Simulation summary

- Pca2_1 HfO2 (101) slab in vacuum (8 cation layers), polar axis c, with 3 × (O added as a peroxide) on each face per 36 Å² cell: r2SCAN on r2SCAN+rVV10 geometries (remark: not checked against measurements) vacuum level at the polarization's positive face minus that at its negative face -2.19 eV
- a free-standing (011) film of 8 cation layers cut from polar orthorhombic (Pca21) Hf0.5Zr0.5O2, polar axis c, Hf and Zr in alternate planes, with 1 HCl taken up on each face per 37 Å² cell: r2SCAN+rVV10 (remark: not checked against measurements; it may have no barrier to the lower form; sensitive to the arrangement of H; only metastable) vacuum level at the polarization's positive face minus that at its negative face -1.99 eV